Simulation summary

Zn(NO2)F3 [P63/m, No. 176] was studied in HSE06+D3, where its magnetic moment equals 0.00 Bohr magnetons per atom. Within r2SCAN meta-GGA, LiAg2SbS4 [I-42m, No. 121] is found to have a shear modulus G of 12 GPa and an E of 33 GPa.